According to r2SCAN+rVV10, the band of the antisymmetric Mo-Cl stretch of Cl bonded to Mo (one mode per cell) at the reacting site after the step O-MoCl4* + AlEt3 → O-MoEtCl3* + AlEt2Cl (earlier: MoCl5 binds at O-H and loses Cl as HCl) on α-cristobalite SiO2(101) with 4.9 single silanols per nm² (1.6 nm² cell) (remark: such values missed their lab check in r2SCAN+rVV10; the product may have lower forms; less sure, as it couples to atoms that were held) has a harm. freq. of 373 cm-1 and a harmonic frequency with H replaced by D of 371 cm-1.

According to ωB97M-V/SMD//B3LYP-D4 with no outer waters, [WOCl$_2$(OH)$_2$(H$_2$O)]- (solvent: water) (distorted octahedral, doublet) has a WBI_min(W–Cl) of 0.55, a largest WBI among the W–Cl bonds of 0.57, a W–oxo Wiberg bond index of 1.79, a tungsten–hydroxo Wiberg bond order (WBO) of 0.71 and a W–O(water) Wiberg bond order of 0.18.